a-GeSe2, one H2 molecule, most stable site in a single supercell, center 3.4 Å from the nearest unperturbed host atom, shortest guest–host distance d(H–Se) = 3.24 Å by r2SCAN+rVV10 (remark: not checked against measurements; a learned potential made the glass) -> solution energy (from the free gas, negative if bound) -0.11 eV, zero-point correction to the solution energy 0.05 eV
RuSi [Pm-3m], interstitial Cr atom (Cr_i) by PBEsol on r2SCAN geometries (remark: not checked against measurements; it pushes an atom of Si off its site) -> solution energy (against bulk Cr) 6.80 eV
Ni3Si [Pm-3m], one I atom captured by the Ni monovacancy, I with 11 Ni and 1 Si neighbors, one Si leaving its site to form the antisite Si_Ni, incl. vacancy formation, μ_I from HI consumed and H2 released, μ_Ni from pure Ni by RPBE on rescaled r2SCAN geometries (remark: not checked against measurements) -> solution energy (without zero-point energy) 4.95 eV, solution energy (with zero-point energy from r2SCAN) 4.97 eV
MoP [P-6m2], interstitial Ir atom (Ir_i) by RPBE on r2SCAN geometries (remark: not checked against measurements) -> solution energy (against bulk Ir) 5.28 eV
amorphous GeO2, one triplet O2 molecule, at one cell's lowest site, centred 2.96 Å from the nearest atom of the undisturbed glass, closest contact O to O 2.95 Å by rev-vdW-DF2 on r2SCAN+rVV10 geometries (remark: not checked against measurements; a learned potential made the glass; the search can miss sites where the gas takes an electron or reacts) -> solution energy (from the free gas, negative if bound) -0.21 eV
TiB2 [P6/mmm], one F atom captured by the Ti monovacancy, F coordination: 1 B, incl. E_f(V_Ti) vs. elemental Ti, F source: F2 gas by r2SCAN+rVV10 on rescaled r2SCAN geometries (remark: not checked against measurements) -> solution energy (without zero-point energy) 5.87 eV, solution energy (with zero-point energy from r2SCAN) 5.91 eV
Ti5Si3 [P63/mcm], one S atom captured by the Si monovacancy, S with 9 Ti and 2 Si neighbors, including Si vacancy formation, chemical potentials from gaseous S2 for S and the pure element for Si by r2SCAN+rVV10 on rescaled r2SCAN geometries (remark: not checked against measurements) -> solution energy (without zero-point energy) -1.64 eV, solution energy (with zero-point energy from r2SCAN) -1.61 eV